When InLuY2Mg2 (space group P-3m1, No. 164) is calculated with DFT-HSE06, the E_f is -0.32 eV/atom.

When ScAg4 (space group I4/m, No. 87) is calculated with WC (remark: doubtful: it includes the strain energy of another functional's geometry), the E_f is -0.24 eV/atom.

When Zn4NiPtLa2 (space group Amm2, No. 38) is calculated with MS0 (remark: doubtful: it includes the strain energy of another functional's geometry), the E_f is -0.56 eV/atom.

We ran TPSS on Mg6TeS5 (space group P31m, No. 157) (remark: doubtful: it includes the strain energy of another functional's geometry) and found that its E_f is -1.40 eV/atom.